compound & symmetry & system & functional & remark & substitution energy [eV] \\
\hline
CoAgAl2 & P-3m1, no. 164 & In on the Al site, 1 in 18 & DFT (PBEsol) & - & 0.97 \\
anti-NiAs-type niobium mononitride & - & Se on the N site, 1 in 18 & PET-MAD-S 1.6 (machine-learned potential) & - & 5.11 \\
aluminum antimonide (AlSb) & - & Cu on the Al site, 1 in 27 & DFT (r2SCAN) & - & 1.80 \\
RuSn2 & I4/mcm & Au substituting for Sn, 1 in 16 & PET-OMat-S (machine-learned potential) & - & 0.79 \\
orthorhombic barium orthosilicate & Pnma, no. 62 & Sr on the Ba site (7-fold site), 1 in 8 & hybrid DFT (HSE06) & - & -0.14 \\
HfZr3S6Se2 & P2/m, no. 10 & Lu on the Zr site (site 3 of 3), 1 in 6 & HSE06+D3(BJ) & doubtful: it includes the strain energy of another functional's geometry & 0.55 \\
cinnabar-type mercury(II) oxide & - & Fe on the Hg site, 1 in 12 & hybrid DFT (HSE06) & doubtful: it includes the strain energy of another functional's geometry & -1.70 \\
K3NaCu2As2 & Pm, no. 6 & Pb on the Na site, 1 in 4 & DFT (PBEsol) & doubtful & 1.10 \\
cinnabar (HgS) & P3221 & Cr substituting for Hg, 1 in 12 & r2SCAN+rVV10 & - & -0.57 \\
Ca3RhZn3 & P-1, no. 2 & Cu on the Zn site (3-fold site), 1 in 12 & rev-vdW-DF2 & doubtful: it includes the strain energy of another functional's geometry & 0.67 \\
BaV2P2 & I4/mmm, no. 139 & S on the P site, 1 in 10 & DFT (r2SCAN) & - & -0.81 \\
Y2GaTe & R-3m, no. 166 & Sc on the Y site, 1 in 14 & r2SCAN+SOC & doubtful: it includes the strain energy of another functional's geometry & 0.49 \\
B2 TiRu & Pm-3m, no. 221 & Na on the Ti site, 1 in 16 & DFT (PBEsol) & - & 3.84 \\
SnGeSi6 & Pmm2 & P substituting for Ge, 1 in 4 & DFT (r2SCAN) & doubtful & 0.30 \\
HfPdCu & P4/nmm, no. 129 & Ni on the Pd site, 1 in 8 & DFT (PBEsol) & - & 0.61 \\
ordered Sn0.125Ge0.625Si0.25 & Amm2, no. 38 & As on the Si site, 1 in 8 & optB88-vdW & doubtful: it includes the strain energy of another functional's geometry & 0.10 \\
Li2Mg2BiAs & P-4m2, no. 115 & In on the Mg site, 1 in 8 & DFT (PBEsol) & - & 1.29 \\
Cu2InGaSe4 & I-42m, no. 121 & Ge on the Ga site, 1 in 4 & hybrid DFT (HSE06) & doubtful: it includes the strain energy of another functional's geometry & 1.97 \\
La2PtPd5 & Pbam & Zn substituting for Pt, 1 in 4 & hybrid DFT (HSE06) & - & 0.59 \\
sillimanite (Al2SiO5) & - & Mn on the Al site (6-fold site), 1 in 8 & DFT (r2SCAN) & - & 3.36 \\
SnSb4Te7 & P-3m1, no. 164 & Ge on the Sb site (site 1 of 2), 1 in 12 & hybrid DFT (HSE06) & doubtful: it includes the strain energy of another functional's geometry & 0.32 \\
GaAl4As3Sb2 & I-4m2, no. 119 & Ge on the Al site (site 1 of 2), 1 in 20 & SevenNet-0 (machine-learned potential) & - & 0.85 \\
Sn4SiGe5 & Cm & Bi substituting for Sn (site 2 of 4), 1 in 12 & hybrid DFT (HSE06) & - & 1.03 \\
BiSbAs2 & R3m, no. 160 & Ge on the Sb site, 1 in 7 & DFT (r2SCAN) & doubtful: it includes the strain energy of another functional's geometry & 0.17 \\
Nb2CuCS2 & P3m1, no. 156 & W on the Nb site (3-fold site), 1 in 8 & DFT (LDA) & doubtful: it includes the strain energy of another functional's geometry & 1.74 \\
ordered Sn0.875Ge0.125O & P4mm, no. 99 & Al on the Sn site (site 3 of 5), 1 in 14 & revTPSS & doubtful: it includes the strain energy of another functional's geometry & -1.20 \\
CuBi & - & In on the Bi site (11-fold site) in a sheet, 1 in 16 & DFT (r2SCAN) & - & 0.03 \\
BeAg2GeSe4 & I-4, no. 82 & S on the Se site, 1 in 16 & r2SCAN+D3(BJ) & - & -0.35 \\
A15 Nb3Ir & - & Lu on the Nb site, 1 in 24 & rev-vdW-DF2 & doubtful: it includes the strain energy of another functional's geometry & 0.53 \\
Hf10VSnSb4 & C2, no. 5 & Zr on the Hf site (6-fold site), 1 in 20 & DFT (PBEsol) & - & -0.28 \\
ScHfN2 & P4/mmm, no. 123 & Bi on the Hf site, 1 in 8 & r2SCAN+SOC & doubtful: it includes the strain energy of another functional's geometry & 8.14 \\
pentatungsten trisilicide (W5Si3) & C2/c, no. 15 & Hf on the W site (15-fold site), 1 in 20 & MS-B86bl & doubtful: it includes the strain energy of another functional's geometry & -1.21 \\